antipolar Pbca HfO2 co-doped with 12.5% Gd and 6.25% Ti on the cation sublattice and charge-compensated by 3.12% vacancies on the O sublattice (fully relaxed, single Hf26Gd4Ti2O62 SQS) was studied in r2SCAN+rVV10, where its average volume per cation equals 33.63 Å^3.